First-principles data

Calculations on Sc2Al3SiGe (P-1, #2) ((001) in-plane biaxial strain of +3%) with HSE03 yield a calculated band gap of 0.00 eV.

With GFN1-xTB (tight binding), we obtain for Sn2Ge13Si (P3m1, #156) a calculated band gap of 0.00 eV.

With hybrid DFT (HSE06), we obtain for In2Si7 (P-31m, #162) a calculated band gap of 0.00 eV.

With DFT-PBEsol, we obtain for Ag5Cu3 (Amm2, #38) (uniaxially strained by -0.8% along [010]) a calculated band gap of 0.00 eV.

With DFT (r2SCAN), we obtain for In2Al4As5Sb (P3m1, #156) (4 GPa) a calculated band gap of 0.98 eV.

Calculations on La2FeIr4Pb3 (P-4m2, #115) with hybrid DFT (HSE06) yield a calculated band gap of 0.00 eV.

Calculations on TlAu2BiCl6 (R-3, #148) with DFT (r2SCAN) yield a calculated band gap of 2.48 eV.

With hybrid DFT (HSE06), we obtain for WSeTe (P3m1, #156) (in the PtSeTe lattice) a calculated band gap of 0.00 eV.